Calculated properties

With PBE0-D3(BJ)/SMD//B3LYP-D4, we obtain for Si-O bond breaking by H3PO4(aq) in SiO2 modeled as a Si(OSiH3)F2-OSiH3 cluster (4 further explicit waters, etchant at 1 mol/L, associative path) (remark: this method missed its lab check) a Gibbs energy barrier at 25 °C (largest rise from the reactants or any minimum reached first) of 56.4 kJ/mol and a log10 of the Eyring rate per bond in s⁻¹ (25 °C, 1 mol/L of etchant) of 2.9.
With CCSD(T)//ωB97X-D3(BJ), we obtain for the homogeneous gas-phase protolytic reaction between W(OH)2Cl4 and H2O producing W(OH)3Cl3 and HCl (remark: the same calculation in ωB97M-V missed its lab check on transition metals' reaction enthalpies) a reaction enthalpy at 298 K of -10.9 kJ/mol.
Calculations on an O atom (bonded to 3 In at 2.07 to 2.18 Å) in amorphous indium gallium zinc oxide with an atomic ratio of In:Ga:Zn = 3:2:1 (defect-free, quenched sample 6) with LAK on r2SCAN geometries (remark: such values missed their lab check; a learned potential made the glass) yield a quadrupole coupling C_Q of ¹⁷O of 4.84 MHz.
Calculations on the band of the symmetric N-H stretch of hydrogen-bonded NH2 bonded to Hf and Si (one mode per cell) at the reacting site before the step N-HfCl3* + N2H4 → N-HfCl2(NHNH2)* + HCl (earlier: HfCl4 binds at N-H and loses Cl as HCl) on β-Si3N4(0001) with 6.0 NH2 and 6.0 NH per nm² (1.5 nm² cell) with DFT-PBEsol (remark: such values missed their lab check in r2SCAN+rVV10) yield a harmonic wavenumber of 3244 cm-1.
With r2SCAN+rVV10, we obtain for a 2-atom Sb cluster on Ru(0001), with a full layer of H in fcc hollows (unreacted with the surface) (remark: this method missed its lab check) an energy of the heaped or upright form less the flat-lying form of 2.51 eV.
Calculations on the reaction cyclo[C(O)CHCHCHCHCH]* → cyclo[CCHCHCHCHCH]* + O* on Rh(100) with RPBE//rev-vdW-DF2 yield an activation barrier from the adsorbed reactant of 1.56 eV.
Calculations on an interstitial Mo atom in corundum (aluminum oxide) (net spin 1 μB at charge +1 and 0 μB at charge 0) with DD-r2SCAN (remark: such barriers missed their lab check, and real ones can be far lower) yield a classical capture barrier from the configuration-coordinate curves (electron capture at charge +1) of 0.68 eV and a Marcus capture barrier (electron capture at charge +1) of 0.65 eV.
Calculations on the aqueous conversion of [Ti(C7H5O3)(OH)(H2O)3]²⁺ (distorted octahedral, singlet, ligand bound by 1 carboxyl O and 1 phenolic O, protonated at carboxyl O) to [TiO(C7H6O3)(H2O)4]²⁺ (octahedral, singlet, ligand bound by 1 carboxyl O, protonated at carboxyl O and phenolic O) (balanced by liquid water; ligand, in any protonation state: salicylate) with LC-ωPBE-D3(BJ)/SMD//B3LYP-D4 with no outer waters (remark: not checked against measurements) yield a standard Gibbs energy change at 25 °C of 16.9 kJ/mol.
With DFT-r2SCAN, we obtain for an O atom (bonded to 2 In and 2 Zn; 3.44 Å from the defect) at interstitial H (charge +1; as a hydroxyl; nearest metals Zn at 2.3 Å, Zn at 2.5 Å, In at 2.8 Å, In at 2.8 Å and In at 3.0 Å) in amorphous indium zinc oxide with an atomic In:Zn ratio of 1:3 (remark: such values missed their lab check; a learned potential made the glass; includes a lasting rearrangement of the glass; the sign means little, as η is near 1) a quadrupole coupling C_Q of ¹⁷O of 1.42 MHz and a field-gradient asymmetry η of 0.95.
With r2SCAN+rVV10, we obtain for initially bare tetragonal SrTiO3(001), TiO2-ended, after replacing 7.4 O per nm² by S (1.21 nm² cell) (remark: a rebuilt layer, which a real surface needn't reach) a highest occupied level of the slab's upper half (relative to vacuum) of -6.27 eV and a lowest unoccupied level of the slab's upper half (relative to vacuum) of -5.01 eV.
With DD-PBE0 on HSE06 geometries, we obtain for Hf-site Ta paired with O-site S in monoclinic hafnia (P21/c, #14) (charge 0, spin 1/2, on the O site with 3 Hf at a mean 2.08 Å, about C1 symmetry, nucleus: S with 1 Ta at 2.32 Å, 2 Hf at 2.38 to 2.53 Å and 1 O at 2.66 Å, part of the defect, 2.32 Å from the atom with the most spin) (remark: the isotropic part lacks core polarization) an isotropic ³³S hyperfine coupling a of -7.52 MHz and an axial ³³S hyperfine coupling b (A∥ = a + 2b) of 1.25 MHz.
Calculations on Be substituting for Ru in amorphous Ru50Zr50 (mean over sites) with PBEsol on r2SCAN geometries (remark: not checked against measurements; a learned potential made the glass) yield a substitution energy (against bulk Be and bulk Ru) of 0.30 eV.
Calculations on an N atom (in C5H16NSi2; bonded to H and 2 Si, and to Al of the surface) of reacted SiMe3(NHSiMe3) (split into C5H16NSi2 (on Al and N) and CH3 (on Al)) on AlN(10-10) (clean surface) (coverage 0.59 per nm²) with HSE06 ΔSCF on r2SCAN+rVV10 geometries (remark: not checked against measurements; other products may be lower) yield a core-level N 1s binding-energy shift (relative to N bonded to H and 2 Si in gaseous SiMe3(NHSiMe3)) of 0.89 eV.
With r2SCAN with HSE06 band edges, we obtain for Si-site Pd in zircon-type hafnium orthosilicate (in the growth that favours it most, with chemical potentials relative to the elements of -0.08 eV for Pd and -7.1 eV for Si) (remark: not converged with the cell's size; not checked against measurements) a formation energy with Fermi level in mid gap of 3.21 eV.
Calculations on vacancy-assisted Fe migration in hafnium mononitride (HfN) (Fm-3m, #225) (on N's site, paired with a vacancy of N, rich limits set by the pure elements or spontaneous vacancies, ignoring other compounds) with RPBE on r2SCAN geometries (remark: the same calculation in r2SCAN missed its lab check; diffusion in real samples may be far faster) yield an activation energy of diffusion with equilibrium vacancies (Hf-rich) of 2.38 eV and an activation energy of diffusion with equilibrium vacancies (N-rich) of 3.14 eV.
Calculations on Hf0.5Zr0.5O2 (polar orthorhombic, No. 29) doped with Ta on 12.5% of cation sites and N on 6.25% of anion sites (stress-free, one quasi-random Hf14Zr14Ta4O60N4 cell) with r2SCAN+rVV10 yield a density of 8.617 g/cm³ and an effective polar phonon frequency of 311 cm-1.